- P42/nmc-phase ZrO2 containing Al on 12.5% of cation sites and compensating vacancies on 3.12% of O sites, with the dopants filling one adjacent cation plane after another normal to the polar phase's a axis, Zr28Al4O62 supercell, cell shape and volume relaxed to zero stress: HSE06 on r2SCAN+rVV10 geometries (remark: not checked against measurements; the polar phase is strongly distorted) highest occupied energy level vs. that of the polar Pca2_1 polymorph, aligned on the anions -0.10 eV, ΔE_CBM vs polar Pca21 phase (anion alignment) 0.04 eV
- aqueous reaction H14N6Si4 (SMILES N[Si]1(N)N[SiH2]N[SiH2]N[SiH2]N1) + H2O → Si(OH)(NH2)2(NHSiH2NHSiH2NHSiH2NH2), 1 mol dm⁻³ in pure water, undissociated forms, no explicit solvent: PBE0-D3(BJ)/SMD//B3LYP-D4 (remark: checked against only a few measurements) ΔG_rxn at 25 °C -22.6 kJ/mol
- a-InZnO (In:Zn = 1:2), O atom (bonded to 3 In and 1 Zn at 1.95 to 2.59 Å), quenched structure 4, no defects: DFT (r2SCAN) (remark: such values missed their lab check; a learned potential made the glass) ¹⁷O C_Q 4.01 MHz, asymmetry η_Q of the quadrupole coupling tensor 0.38
- amorphous multicomponent oxide with In, Ga and Zn cations in a mole ratio of 1:1:4, In atom (bonded to 4 O; 3.51 Å from the defect) at an O vacancy (charge 0; the missing O was bonded to 1 In, 1 Ga and 2 Zn; nearest metals Ga at 1.6 Å, Zn at 1.7 Å, In at 2.1 Å, Zn at 2.6 Å and Ga at 3.3 Å): LAK on r2SCAN geometries (remark: such values missed their lab check, which had only other elements; a learned potential made the glass) ¹¹⁵In quadrupolar coupling constant C_Q -186 MHz
- Mg-doped wurtzite BeO with Mg on 4.17% of cation sites, cell relaxed to zero stress, single Be46Mg2O48 SQS, all units switched together via the layered hexagonal phase: r2SCAN+rVV10 (remark: this method missed its lab check; real films switch at far lower fields) intrinsic coercive field from the maximum slope of the switching path, forward 50.0 MV/cm, intrinsic switching field from the maximum slope of the energy path, backward 50.3 MV/cm
- a-HfO2 on a-InGaZnO4, O atom (bonded to 3 Hf at 2.05 to 2.19 Å; 5.4 Å from the defect's centre; 4.1 Å into the amorphous HfO2 from the interface) at an O vacancy with added 2 F (charge 0; 0.8 Å into the amorphous HfO2 from the interface) in a stack: HSE06 ΔSCF (remark: atoms' shifts narrowly missed their lab check; one small model of the interface; includes a wider rearrangement of the stack; atoms move off their sites) core-level shift (CLS) of O 1s from its mean binding energy inside the pristine (defect-free) amorphous HfO2 -0.53 eV
- boron in the core of the Σ = 19 (116)[1-10] symmetric tilt CSL boundary in bcc tungsten, interstitial solute, 1.62×10¹⁴ atoms/cm²: r2SCAN + Landauer transport (remark: this method missed its lab check on pure metals' clean boundaries; the functionals differ widely on the added resistance; may not be converged) change in specific resistance relative to the clean grain boundary -0.15 fΩ m², Sharvin-corrected specific resistance 1.15 fΩ m², electron reflection coefficient R (mean) 50.2 %, ballistic Landauer conductance per unit area 0.4372 ×10¹⁵ S/m²
- 4H-carborundum, defect pair of Ga on the Si site and Ga on the Si site, 4H polytype, charge -1, spin 1/2, on the hexagonal site of Si and the hexagonal site of Si, about Cs symmetry, nucleus: Si with 4 C at 1.85 to 1.90 Å, 3.56 Å from the atom with the most spin, mean of 2 alike: PBEsol on HSE06 geometries Voronoi spin population of the atom 0.001 electrons
- β-trisilicon tetranitride (P63/m, no. 176), defect pair of O on the N site and B on the Si site, N sublattice position coordinated by 3 Si atoms, mean separation 1.73 Å, total spin magnetization 0 μB (charge state 0), 1 μB (charge state -1): DD-r2SCAN (remark: one charge is never the lowest (negative U); such barriers missed their lab check, and real ones can be far lower) ΔE_b for electron capture, q = 0 (classical, from potential energy curves along the configuration coordinate) 0.01 eV, Marcus barrier for electron capture in charge state 0 0.04 eV
- HfO2(-111) (monoclinic, fluorinated surface, 18.3 F/nm²), ligand transfer F* + SiH4 → H* + SiH3F, which hands H to a top Hf atom (originally bonded to 5 F and 3 O), lateral cell area of 1.31 nm²: HSE06-D3(BJ)//r2SCAN+rVV10 (remark: r2SCAN+rVV10 missed its lab check on barriers; the product has a lower form; the starting site has a lower form; the surface is metastable, as it has a lower form) highest overall barrier between any state and a later state, with the desorption step counted 1.35 eV
- SiHCl3 on Si-terminated tetragonal MoSi2(112) in the presence of preadsorbed fluorine (14.5 × 10¹⁴ atoms/cm²), simulation cell of 1.24 nm² in the surface plane: r2SCAN+rVV10//rev-vdW-DF2 (remark: the same calculation in rev-vdW-DF2 missed its lab check on clean surfaces; the surface itself rearranges; the layer has a lower arrangement that the search missed; may include a further rebuilding of the surface) chemisorption or physisorption energy (negative if bound) -0.47 eV, ΔΔE_ads vs. clean surface (positive = weaker binding) -0.06 eV
- electrically neutral 180° domain boundary in a monolayer of SiTe in the SnS structure type, wall initially centred on an upper-metal row, two walls per 10-cell supercell: r2SCAN+rVV10 (remark: not checked against measurements; the gap closes, so it's sensitive to the k-mesh; the wall may be at a saddle, and functionals differ widely) domain wall energy (negative if stripe domains are favored) 113.34 meV/Å
- F loss from MoF5* to give MoF4* and F* on the Si-terminated (110) facet of Mo3Si already carrying 17.7 Si adatoms per nm², simulation cell of 1.35 nm² in the surface plane: harmonic transition-state theory on rev-vdW-DF2 (remark: this method missed its lab check on clean surfaces' barriers; the barrier may be too high, as the path starts above the reactants' lowest state; the surface itself rearranges; the search may have missed a lower arrangement of the layer; the barrier may be too low, as DFT didn't follow the whole path) common logarithm of the reaction probability per molecule striking the surface from the gas at 300 °C 0.0
- HBr-dosed m-WO3(001), initially clean, at an uptake of 0.9 HBr nm⁻², lateral cell area of 1.08 nm²: r2SCAN+rVV10 ⟨q_Bader⟩ before modification, surface O sites taking up 1 added H -0.80 e, post-modification mean Bader charge of surface O bound to 1 added H -1.05 e
- wurtzite AlN co-doped with Ca (8.33% of cation sites) and Hf (8.33% of cation sites), film orientation (0001), biaxial strain -1%, one Al40Ca4Hf4N48 SQS, switching path: uniform, via layered hexagonal: r2SCAN+rVV10 transition-state volume per cation 20.05 Å^3, c/a ratio at the transition state 1.452, calculated band gap E_g (at the transition state) 2.3 eV
- substitutional Mn on the Ru sublattice at the Σ7 (321)/[-111] STGB in CsCl-type RuAl, most favorable segregation site, 1 solute per 1.00 nm²: DFT (r2SCAN) shortest Mn-Al distance from the solute 2.52 Å, shortest Mn-Ru distance from the solute 2.63 Å, Bader charge of the Mn solute -0.17 e, local magnetic moment of the Mn solute from Hirshfeld analysis 3.37 μB, V_Voronoi of the Mn solute 13.2 Å^3